First-principles data

Formula; Space group; Case; Theory; Remark; Result
InSb2S4Cl; C2/m; -; r²SCAN+rVV10; -; "G 21 GPa; Young's modulus 52 GPa"
discandium carbide (Sc2C); P-3m1; -; HSE06; -; theoretical bandgap energy 0.00 eV
Lu4Zr3O12; P-1; -; r2SCAN; -; highest principal lattice thermal conductivity (LTC) at 300 K from an r2SCAN phonon BTE calculation 5.61 W/(m·K)
Ba2TiNb2WO12 (010); P1; -; r²SCAN+rVV10; may be polar; surface formation energy 1.04 J/m²
SnTaS3; Pnma; -; r2SCAN; -; "spin polarization of the current (negative for minority spin) 0.00 %; min. plasma freq. over all directions 0.81 eV; maximum plasma frequency over all directions 3.54 eV; resistivity × mean free path (ρλ) 37.3 10⁻¹⁶ Ω m²; product of bulk resistivity and mean free path along the most favourable axis 15.0 10⁻¹⁶ Ω m²; resistivity times electron mean free path along the axis where the product is largest 190.3 10⁻¹⁶ Ω m²"
Hf4Zr6Rh9AuPb2Bi8; P-4; temperature: 900, bands: hse06, carriers: electrons, doping: 19; strained cells' levels (r²SCAN, without spin-orbit coupling); -; CBM deformation potential E_def 1.9 eV
Nb17V6Tc8O16; I4/mmm; -; r²SCAN, with independent particles; -; "Im(ñ) of the film at 365 nm 3.19; film refractive index at 365 nm 2.84"
Bi2Te2Se; R-3m; -; HSE06+D3; -; total (electronic + ionic) dielectric constant 69.1
Mo3AlC3; Pm-3m; -; r2SCAN; -; ΔHf 0.13 eV per atom
Co4PtGa5; P4/m; gap: HSE06; an index that was given by hand; with an index that was given by hand; "mask-induced best-focus difference between two pitches 6.2 nm; film thickness required to reach an optical density of 3 at 193 nm 34 nm; dense-line contrast of the mask 92.6 %; film refractive index at 193 nm 2.20; Im(ñ) of the film at 193 nm 3.00"
potassium cuprate(III) (KCuO2); Cmcm; temperature: 300; r²SCAN+U; -; κL along c at 300 K (r2SCAN+U, phonon BTE) 13.18 W/(m·K)
Li2RhAs; F-43m; -; r2SCAN; -; electron-phonon resistivity at 300 K 40.1 μΩ-cm
NdTh; R-3m; -; r²SCAN+rVV10; 4f moments left out; magnetization M 0.00 μ_B/atom
lanthanum yttrium oxide (LaYO3); R-3; -; HSE06; -; volume per atom 16.0 Å³/atom
rhodium sesquioxide(II); -; carriers: holes; HSE06 without spin-orbit coupling, at 300 K; -; valence-band DOS mass md* (HSE06 without SOC) 5.26 m_0
BaGe2As2; P42mc; temperature: 900, bands: hse06, carriers: holes, doping: 19; AMSET without the carriers' screening of phonons (r²SCAN's bands fitted to HSE06's, with spin-orbit coupling); -; "μp at 900 K from AMSET 35 cm²/(V s); AMSET hole mobility along the second-best axis at 900 K 36 cm²/(V s); POP share of the total hole scattering rate at 900 K (pure crystal) 98 %; 1/τ_POP (holes, pure crystal, 900 K) 135.4 per ps; AMSET-calculated mobility at 900 K for a hole concentration of 10¹⁹ cm⁻³ 32 cm²/(V s); σ (p = 10¹⁹ cm⁻³, 900 K, AMSET) 52 S/cm"
Cu7AuAl16; Fm-3m; -; r2SCAN; -; "calculated density 4.63 g/cc; formation energy ΔEcp relative to the most competing phases 5 meV per atom; cohesive energy (E_coh) 3.91 eV per atom; N(EF) 0.28 per eV per atom"
MgTi(BO3)2; R-3; -; r²SCAN with the gap of HSE06, with independent particles; -; "maximum principal long-wavelength index of refraction 1.96; Wemple–DiDomenico oscillator energy 8.7 eV"
Cd2NiMnO4; P2/c; temperature: 300; r²SCAN+U; -; "4-phonon to total scattering rate ratio τ_4ph⁻¹/τ_tot⁻¹ for heat-carrying modes (phonon BTE, r2SCAN+U, 300 K) 7.9 %; phonon mean free path at 50% cumulative lattice thermal conductivity at 300 K (BTE, r2SCAN+U) 42.3 nm"
Lu2MoO6; P2/c; -; r²SCAN+U; -; theoretical bandgap energy 2.68 eV
AgHg3; Pm-3m; (210) surface; r2SCAN; -; work function 4.19 eV
Ca2CuWO6; P-1; temperature: 300; Boltzmann equation in r²SCAN+U; -; "mean phonon Γ/ω (r2SCAN+U, 300 K) 2.9 %; wave-like tunneling fraction of the lattice thermal conductivity at 300 K from the Boltzmann transport equation with r2SCAN+U 16.56 %"
MoNO2F5; P1; -; r²SCAN+rVV10; -; "calculated density 3.25 g/cc; formation energy ΔEcp relative to the most competing phases 26 meV per atom; cohesive energy (E_coh) 4.29 eV per atom"
Mg2Al3O6; I-43m; -; HSE06; -; volume per atom 13.8 Å³/atom